{"formula": "Ga + Te system (two neutral atoms in free space)", "case": "lowest electronic state found, head-on collision, by centre-of-mass energy", "xc": "scalar-relativistic PBE0", "remark": "not checked against measurements", "distance of closest approach (at 1000 eV) [Å]": 0.648, "distance of closest approach (at 3000 eV) [Å]": 0.4624}
{"formula": "an isolated pair of neutral Al and Ti atoms", "case": "lowest electronic state found, head-on collision, by centre-of-mass energy", "xc": "scalar-relativistic MP2", "remark": "not checked against measurements", "distance of closest approach (at 3000 eV) [Å]": 0.2737}
{"formula": "an isolated pair of neutral K and Br atoms", "case": "lowest electronic state found, head-on collision, by centre-of-mass energy", "xc": "scalar-relativistic r²SCAN", "remark": "not checked against measurements", "distance of closest approach (at 1000 eV) [Å]": 0.536, "distance of closest approach (at 3000 eV) [Å]": 0.3647}
{"formula": "C + I system (two neutral atoms in free space)", "case": "lowest electronic state found, head-on collision, by centre-of-mass energy", "xc": "scalar-relativistic r²SCAN", "remark": "not checked against measurements", "distance of closest approach (at 1000 eV) [Å]": 0.437, "distance of closest approach (at 3000 eV) [Å]": 0.2761}
{"formula": "As + Mo system (two neutral atoms in free space)", "case": "lowest electronic state found, head-on collision, by centre-of-mass energy", "xc": "scalar-relativistic CCSD(T)", "remark": "not checked against measurements", "distance of closest approach (at 1 eV) [Å]": 1.810, "distance of closest approach (at 3 eV) [Å]": 1.733, "distance of closest approach (at 10 eV) [Å]": 1.583, "distance of closest approach (at 30 eV) [Å]": 1.381, "distance of closest approach (at 300 eV) [Å]": 0.859, "distance of closest approach (at 1000 eV) [Å]": 0.621}
{"formula": "C + Sb system (two neutral atoms in free space)", "case": "lowest electronic state found, head-on collision, by centre-of-mass energy", "xc": "scalar-relativistic CCSD(T)", "remark": "not checked against measurements", "distance of closest approach (at 1 eV) [Å]": 1.498, "distance of closest approach (at 3 eV) [Å]": 1.441, "distance of closest approach (at 10 eV) [Å]": 1.314, "distance of closest approach (at 30 eV) [Å]": 1.129, "distance of closest approach (at 100 eV) [Å]": 0.869, "distance of closest approach (at 300 eV) [Å]": 0.642}
{"formula": "Na + Re system (two neutral atoms in free space)", "case": "lowest electronic state found, head-on collision, by centre-of-mass energy", "xc": "scalar-relativistic r²SCAN", "remark": "not checked against measurements", "distance of closest approach (at 300 eV) [Å]": 0.745, "distance of closest approach (at 1000 eV) [Å]": 0.530, "distance of closest approach (at 3000 eV) [Å]": 0.3641}
{"formula": "Ga + Sr system (two neutral atoms in free space)", "case": "lowest electronic state found, head-on collision, by centre-of-mass energy", "xc": "scalar-relativistic PBE0", "remark": "not checked against measurements", "distance of closest approach (at 1 eV) [Å]": 2.288, "distance of closest approach (at 3 eV) [Å]": 2.054, "distance of closest approach (at 10 eV) [Å]": 1.717, "distance of closest approach (at 30 eV) [Å]": 1.397, "distance of closest approach (at 100 eV) [Å]": 1.081, "distance of closest approach (at 300 eV) [Å]": 0.827}